amorphous indium zinc oxide with an atomic In:Zn ratio of 2:1, In atom (bonded to 5 O; 2.93 Å from the defect) at interstitial H (charge -1; as a hydroxyl; nearest metals Zn at 2.3 Å, Zn at 2.5 Å, In at 2.7 Å, In at 2.9 Å and In at 2.9 Å); r²SCAN (remark: not checked against measurements; a learned potential made the glass; it may ionize in a larger cell; metals trap two of the electrons, and in HSE06 such forms are almost never as stable as charge +1; includes a lasting rearrangement of the glass; without the cell's charged background, about 0.2 eV higher per unit of positive charge; with the core hole its sign may differ); initial-state In 1s binding-energy shift (relative to its element's mean in the defect-free film): -0.33 eV; initial-state In 1s binding-energy shift (relative to the same atom without the defect): 0.18 eV